Computed values

Mg3Pd (space group P63/mmc), DFT-r2SCAN optimised crystal structure | HSE06 + Boltzmann transport with a constant mean free path (remark: not checked against measurements) | orbital contribution to the transverse MR ratio (3-axis avg., B·λ = 100 T·nm) 2.9 % | orbital contribution to the transverse MR ratio (3-axis avg., B·λ = 1000 T·nm) 47 % | orbital contribution to the longitudinal magnetoresistance at Bλ = 100 T nm, averaged over x, y and z 1.6 % | orbital contribution to the longitudinal magnetoresistance at Bλ = 1000 T nm, averaged over x, y and z 25 %
Hf(NMe2)4 adsorbed on hydroxylated monoclinic ZrO2(-111), with 4.5 bridging OH per nm², coverage 0.75 × 10¹⁴ cm⁻², molecular state | ωB97M-V//r2SCAN+rVV10 (remark: not checked against measurements; a bond of the surface opens) | adsorption energy (negative if bound) -3.26 eV
amorphous InGaZnO_x (In/Ga/Zn molar ratio 2/3/1), O atom (neighbours Ga at 1.84 Å (which has 4 O), Zn at 1.99 Å (5 O), In at 2.11 Å (5 O); 2.63 Å from the defect) at interstitial H (charge 0; as H on metal; nearest metals Zn at 1.9 Å, Zn at 1.9 Å, In at 2.8 Å, In at 3.0 Å and Ga at 3.2 Å) | HSE06 on r2SCAN geometries (remark: a learned potential made the glass; this form is never the stable one in HSE06) | isotropic ¹⁷O hyperfine constant a_iso -8.5 MHz | principal ¹⁷O HFCC (smallest in magnitude) 3.8 MHz | ¹⁷O hyperfine coupling Ayy (intermediate-magnitude principal value) 4.1 MHz | ¹⁷O hyperfine tensor eigenvalue of greatest magnitude -33.4 MHz
gaseous CoF2(OH)⁺, sextet, cation of: difluoro(hydroxo)cobalt | r2SCAN-D4//ωB97X-D3(BJ) (remark: the quartet is spin-contaminated, so the true gap may differ much; a ground state's spin is unsure) | electronic energy difference E(quartet) − E(sextet) 0.26 eV
Cu2O(100) with 5.6×10¹⁴ cm⁻² bridging OH (copper native oxide model), reaction O-H* + MoCl5 → O-MoCl4* + HCl at a full inhibitor layer of (dimethylamino)trimethylsilane (bound by SiMe3(NMe2) + H* → SiC3H9* + C2H7N; 2.8 per nm²), A = 1.43 nm² per cell | HSE06-D3(BJ)//r2SCAN+rVV10 (remark: not checked against measurements; an unconfirmed saddle; its electronic state is in doubt; the adsorbed precursor is ionized, so this holds only at about one per cell) | surface reaction barrier starting from the adsorbed state 2.22 eV
Al (space group Fm-3m), in uniaxial strain normal to (100), lateral lattice held | RPBE (remark: not checked against measurements; in r2SCAN an instability sets in before the peak) | ideal strength with lateral strains fixed at zero (first peak in true stress) 11.8 GPa | nominal tensile strain at the stress maximum 33 %
dissociation of adsorbed CHOH into adsorbed CH and OH on Ni/Si-terminated NiSi(010) (lattice parameters b < a < c) | r2SCAN+rVV10//rev-vdW-DF2 (remark: not checked against measurements) | surface reaction energy ΔE, each adsorbate in its own cell -1.51 eV
H-terminated Si(111) (one H per surface Si) after addition of 3.5 HF per nm², recoil ejection of SiF3 from the surface, SiF3 recoiling as a unit along the outward normal, bound to the surface by 1 Si–Si bond, its Si initially 0.93 Å below the uppermost atom, 1.15 nm² supercell at 0 K | r2SCAN (remark: this method missed its lab check on differences between elements' cohesive energies) | ΔE for removal of neutral SiF3 to infinity (all atoms frozen) 3.17 eV
bare (0001) surface of α-Al2O3, ordered monolayer of the thiol C12H10S (R-SH → RS* + H*, R = biphenyl-4-yl, H* on a surface anion), coverage 5.11 molecules nm⁻², 2 per surface cell | rev-vdW-DF2 (remark: this kind of calculation missed its lab check) | monolayer thickness (top atom of the uncoated surface to top atom of the molecules, excluding H) 10.8 Å
gaseous CH3OC(O)CCH2 | ωB97M-V//ωB97X-D3(BJ) (remark: not checked against measurements) | adiabatic IE with rearrangement upon ionization 8.04 eV
polar orthorhombic (Pca21) Hf0.5Zr0.5O2 with Ba on 3.12% of the cation sites and compensating vacancies on 1.56% of the O sites, coherently strained (111) film, -2% biaxial, disorder represented by one Zr16Hf15BaO63 quasirandom cell, single ferroelectric domain, 1-axis long, 3-axis parallel to the fluorite-referenced polarization | LDA (remark: not checked against measurements) | effective piezoelectric coefficient d33,f of a clamped film along the film normal -3.66 pm/V
the reaction N2H4* → 2 NH2* on Rh(111) precovered with 1.3 acac per nm², 1.57 nm² cell, acac: acetylacetonate | harmonic transition-state theory on optB88-vdW//rev-vdW-DF2 (remark: the same calculation in rev-vdW-DF2 missed its lab check on clean surfaces' barriers) | lg(k_fwd/s⁻¹) at 200 °C 9.8 | lg(k_fwd/s⁻¹) at 300 °C 10.4 | lg(k_fwd/s⁻¹) at 400 °C 10.9 | common logarithm of the rate constant of the back reaction in s⁻¹ per site, at 300 °C and unit coverages -0.3
the gas-phase dissociation Nb(vinyl)Cl4⁺ (rearranged) → NbCl4⁺ + C2H3 | ωB97M-V//ωB97X-D3(BJ) (remark: not checked against measurements) | dissociation energy (T = 0 K) 1.45 eV
a-SiO2 after densification, reaction Si-O + HF → Si-F + H-O of one molecule with one Si-O bond, for cleavage of one 1.65 Å bond selected for a low transition-state energy, where the attacked Si has 4 O neighbors and the departing O has 2 Si neighbors, with an Si–O–Si angle of 123° | r2SCAN+rVV10 (remark: this method missed its lab check on reaction energies; the glass is a bond-switching model) | ΔG of reaction at 25 °C, 1 bar per gas -0.72 eV | ΔG of reaction at 400 °C, 1 bar per gas -0.18 eV | ΔG of reaction at 900 °C, 1 bar per gas 0.51 eV
the reaction WH2(Cp)* → WH2* + (Cp)* on W(110) | harmonic transition-state theory on rev-vdW-DF2 (remark: this method missed its lab check on barriers; DFT didn't follow the whole path) | lg(k_fwd/s⁻¹) at 200 °C -2.2 | lg(k_fwd/s⁻¹) at 300 °C 0.2 | lg(k_fwd/s⁻¹) at 400 °C 1.8 | common logarithm of the rate constant of the back reaction in s⁻¹ per site, at 300 °C and unit coverages 0.4
surface reaction cyclo[CH(SiCl)CHCHCHCH](ads) → cyclo[CH(Si)CHCHCHCH](ads) + Cl(ads) on CoSi2(110) with mixed Co/Si termination | r2SCAN+rVV10//rev-vdW-DF2 (remark: not checked against measurements) | surface reaction energy ΔE, each adsorbate in its own cell 0.11 eV
reaction BH2(CF3)(g) + e⁻ → BH2⁺(g) + CF3(g) + 2e⁻ | B2GP-PLYP-D3(BJ)//ωB97X-D3(BJ) (remark: not checked against measurements) | thermochemical threshold at 0 K 12.52 eV
As-doped 2H-MoS2 (P63/mmc) with 1% of S sites substituted (3.7×10²⁰ cm⁻³), layered bulk, periodic dopants (q = 0), undoped r2SCAN+rVV10 cell, w/o SOC | TASK on r2SCAN+rVV10 geometries (remark: not checked against measurements) | ΔEV on doping (host-core aligned) 0.043 eV | spectral weight retained by the valence band edge 98 % | proportion of the VBM wavefunction residing on As 1.1 % | doping-induced conduction band edge shift (aligned at the host cores) 0.008 eV | retained spectral weight at the conduction band minimum (CBM) 98 % | percentage contribution of arsenic to the conduction band minimum (CBM) 0.1 %
otherwise clean Si(001)-(2×1) surface, reaction Cl* + H* → HCl(g) (recombinative desorption) at neighbouring atoms of two dimers in one row (Si-Cl and Sn-H), A = 2.36 nm² per surface cell | r2SCAN+rVV10 (remark: this method missed its lab check on barriers; a state with two lone dangling bonds may have a lower, spin-polarized form; the saddle may be that of another motion) | ΔE‡ 1.87 eV | barrier for the back reaction of the adsorbed products 0.00 eV | effective energy barrier including the desorption step (largest climb from any state to any later state) 1.93 eV
Si-O scission intermediate (SiO2 model cluster: Si(OH)3-OSi(OH)3, etching species: HF2⁻, solvent: water), 2 further explicit waters, etchant at 1 mol/L, associative path; at this point: adduct | ωB97M-V/SMD//B3LYP-D4 | Wiberg index of the scissile Si–O bond to the leaving group 0.66 | charge of the central Si in Knizia's intrinsic atomic orbital scheme 1.92 e | IAO charge on the leaving O -1.03 e | Wiberg bond order of the new Si–F bond 0.46
Ti + Xe system (two neutral atoms in free space), CM-frame energies, classical scattering off the repulsive wall of the lowest electronic state found | scalar-relativistic CCSD(T) (remark: not checked against measurements; less sure, as one determinant describes the pair poorly) | σm at 100 eV 5.01 Å² | σm at 300 eV 2.99 Å² | σm at 1000 eV 1.50 Å² | σm at 3000 eV 0.764 Å²
porous OSG (SiCOH) with CH3/Si = 2/3 (Si27C18O45H54 cell), reaction Si-O + H2O → Si-OH + H-O of one molecule with one Si-O bond, for cleavage of one 1.61 Å bond selected for a low transition-state energy, where the attacked Si has 4 O neighbors and the departing O has 2 Si neighbors, with an Si–O–Si angle of 133° | transition-state theory on r2SCAN+rVV10 (remark: not checked against measurements; the glass is a bond-switching model; no tunnelling or back reaction) | decadic logarithm of the kinetic prefactor in s⁻¹ with the zero-point vibrational term at 25 °C 12.1 | log₁₀ of the elementary-step rate constant in s⁻¹ once the molecule has reached the bond, at 400 °C 1.1 | log10 per-bond rate (s⁻¹, equilibrated with 1 bar of gas, 400 °C) -2.1 | decadic logarithm of the kinetic prefactor in s⁻¹ with the zero-point vibrational term at 400 °C 11.2 | log₁₀ of the elementary-step rate constant in s⁻¹ once the molecule has reached the bond, at 900 °C 5.1 | log10 per-bond rate (s⁻¹, equilibrated with 1 bar of gas, 900 °C) 1.1
the reaction SiBr3I* → SiBr2I* + Br* on Si-terminated C49-TiSi2(021) (axes a < c < b) | RPBE//rev-vdW-DF2 (remark: not checked against measurements; the surface itself rearranges; a bond is so stretched that an adsorbate may be little more than its pieces) | surface reaction energy ΔE, each adsorbate in its own cell -0.69 eV
elementary step CH3CH* + * → CH2CH* + H* on Ir(211) | RPBE//rev-vdW-DF2 (remark: not checked against measurements) | surface reaction energy ΔE, each adsorbate in its own cell -0.41 eV
a C vacancy with 4 N in place of 4 Si beside it near the interface of SiO2 on the polar faces of 4H-SiC, 3.8 Å into the 4H-SiC from interface 1, the Si face, (0001), of 4H-SiC against SiO2 | HSE06 (remark: one site in one model; includes a wider rearrangement of the stack; not checked against measurements) | passivation reaction energy (negative if exothermic) exchanging atoms with N2 molecules and Si (Fermi level at mid-gap of 4H-SiC) 7.67 eV
atomic Cl adsorbed on fluorinated hexagonal La2O3(0001), with 15.0 F per nm², coverage 0.83 per nm² | r2SCAN+rVV10 (remark: one of several forms of this termination; the surface is metastable, as it has a lower form) | Bader charge on the adsorbate (net, positive for electron loss) -0.72 e | vacuum energy level shift on adsorption 0.22 eV | modulus of the adsorbate's Hirshfeld-projected spin magnetic moment 0.00 μ_B
HfO2:(In,Ta) in the polar Pca2₁ phase, on 6.25% and 6.25% of cation sites respectively, cell and ions relaxed to zero stress, single Hf28In2Ta2O64 SQS cell, single-domain state, 1 along the long axis, 3 along P measured from the fluorite phase | PBEsol (remark: not checked against measurements) | piezoelectric charge constant d33 -2.0 pm/V | piezoelectric charge constant d31 -3.7 pm/V | piezoelectric charge constant d32 -1.5 pm/V | piezoelectric charge constant d15 -2.9 pm/V | piezoelectric charge constant d24 7.6 pm/V | d33,f piezo coefficient of a clamped thin film (c-axis direction) -3.60 pm/V
N_O in a-In2O3, O site, first coordination shell in the undefected structure: 3 In at 2.09, 2.10, 2.17 Å | HSE06 (relaxed in HSE06) (remark: a learned potential made the glass; not checked against measurements, and a related check on crystals missed; one site in one model) | ΔE for filling V_O with ½N2 (q = 0 → -1, EF = E_CBM, negative if favorable) 1.27 eV | ΔE for filling V_O with ½N2 (q = +2 → -1, EF = E_CBM, negative if favorable) 2.07 eV
La-doped wurtzite Al0.83Sc0.17N with La on 12.5% of cation sites, no applied stress, one quasirandom Al34Sc8La6N48 supercell, lowest-energy route found for polarity inversion of 48 f.u., path unconstrained | LDA (remark: not checked against measurements) | polarisation switching barrier 26.7 meV per formula unit
bare amorphous InGaZnO4 substrate, Cl atom (bonded to Ti, and to Ga of the surface) of intact adsorbed TiCl4, adsorption density 0.86 nm⁻² | HSE06 ΔSCF on r2SCAN+rVV10 geometries (remark: its lab check passed, but had no case like this; one small patch, and a learned potential made the glass) | binding energy Eb of the chlorine 2p3/2 level with respect to the vacuum level of the surface without adsorbates (calibrated to one measured line) 204.82 eV
reaction Cu(hfac)* → Cu* + hfac* on Cu(111), hfac: hexafluoroacetylacetonate | harmonic transition-state theory on RPBE//rev-vdW-DF2 | lg(k_fwd/s⁻¹) at 200 °C 1.6 | lg(k_fwd/s⁻¹) at 300 °C 3.6 | lg(k_fwd/s⁻¹) at 400 °C 5.0 | common logarithm of the rate constant of the back reaction in s⁻¹ per site, at 300 °C and unit coverages 12.4
monoclinic HfO2 (space group P21/c), S on O's site, charge -1, spin 1/2, on the O site with 3 Hf at a mean 2.08 Å, about C1 symmetry, nucleus: Hf with 6 O at 2.14 to 2.26 Å and 1 S at 2.39 Å, with the most spin | PBEsol on HSE06 geometries (remark: hardly checked against measurements for such a metal; the orbital term is left out, and may be large; the isotropic part lacks core polarization) | ¹⁷⁷Hf Fermi contact hyperfine interaction -4.66 MHz | dipolar ¹⁷⁷Hf hyperfine coupling constant T (A∥ = a_iso + 2T) 5.59 MHz